Calculated properties

Within ωB97X-D3(BJ), gaseous SiBr(OMe)3 (name: bromotrimethoxysilane) is found to have a Hirshfeld charge on the Si atom of 0.50 e, a Hirshfeld charge on the Br atom of -0.14 e and a Hirshfeld charge on each methoxo ligand of -0.12 e.
gaseous SiHF3 (name: trifluorosilane) was studied in ωB97X-D3(BJ), where its Hirshfeld charge on the Si atom equals 0.60 e, its Hirshfeld charge on the H atom equals -0.05 e and its Hirshfeld charge on each F atom equals -0.18 e.
Within ωB97X-D3(BJ), gaseous SiHCl2 (name: dichlorosilyl radical) is found to have a Hirshfeld charge on the Si atom of 0.28 e, a Hirshfeld charge on the H atom of -0.05 e, a Hirshfeld charge on each Cl atom of -0.11 e, a Hirshfeld spin population on the Si atom of 0.71, a Hirshfeld spin population on the H atom of 0.08 and a Hirshfeld spin population on each Cl atom of 0.10.
gaseous Si(O)H2 (name: dihydridooxosilicon) was studied in ωB97X-D3(BJ), where its Hirshfeld charge on the Si atom equals 0.55 e, its Hirshfeld charge on the O atom equals -0.46 e and its Hirshfeld charge on each H atom equals -0.05 e.
Within ωB97X-D3(BJ), gaseous SiEtF (name: ethylfluorosilicon) is found to have a Hirshfeld charge on the Si atom of 0.31 e, a Hirshfeld charge on the ethyl ligand of -0.10 e and a Hirshfeld charge on the F atom of -0.21 e.
Within ωB97X-D3(BJ), gaseous Si(OtBu)3⁺ (singlet, cation of: tris(tert-butoxo)silicon) is found to have a Hirshfeld charge on the Si atom of 0.75 e and a Hirshfeld charge on each tert-butoxo ligand of 0.09 e.
gaseous SiCl3(OCH2CF3) (name: trichloro(2,2,2-trifluoroethoxy)silane) was studied in ωB97X-D3(BJ), where its Hirshfeld charge on the Si atom equals 0.41 e, its least positive Hirshfeld charge on one Cl atom equals -0.09 e, its most positive Hirshfeld charge on one Cl atom equals -0.07 e and its Hirshfeld charge on the 2,2,2-trifluoroethoxo ligand equals -0.16 e.
gaseous SiH(NCO)⁺ (doublet, cation of: hydrido(isocyanato)silicon) was studied in ωB97X-D3(BJ), where its Hirshfeld charge on the Si atom equals 0.83 e, its Hirshfeld charge on the H atom equals 0.05 e, its Hirshfeld charge on the isocyanato ligand equals 0.12 e, its Hirshfeld spin population on the Si atom equals 0.71, its Hirshfeld spin population on the H atom equals 0.15 and its Hirshfeld spin population on the isocyanato ligand equals 0.14.
gaseous SiCl3(OtBu)⁺ (doublet, cation of: (tert-butoxy)trichlorosilane) was studied in ωB97X-D3(BJ), where its Hirshfeld charge on the Si atom equals 0.43 e, its least positive Hirshfeld charge on one Cl atom equals -0.03 e, its most positive Hirshfeld charge on one Cl atom equals -0.01 e, its Hirshfeld charge on the tert-butoxo ligand equals 0.63 e, its Hirshfeld spin population on the Si atom equals 0.01 and its lowest Hirshfeld spin population on one Cl atom equals 0.00.
gaseous SiOI⁻ (singlet, anion of: iodooxosilicon) was studied in ωB97X-D3(BJ), where its Hirshfeld charge on the Si atom equals 0.05 e, its Hirshfeld charge on the O atom equals -0.55 e and its Hirshfeld charge on the I atom equals -0.50 e.
gaseous SiEt(OMe)3 (name: ethyltrimethoxysilane) was studied in ωB97X-D3(BJ), where its Hirshfeld charge on the Si atom equals 0.51 e, its Hirshfeld charge on the ethyl ligand equals -0.07 e and its Hirshfeld charge on each methoxo ligand equals -0.15 e.
gaseous SiEtCl3 (name: trichloro(ethyl)silane) was studied in ωB97X-D3(BJ), where its Hirshfeld charge on the Si atom equals 0.36 e, its Hirshfeld charge on the ethyl ligand equals -0.05 e and its Hirshfeld charge on each Cl atom equals -0.10 e.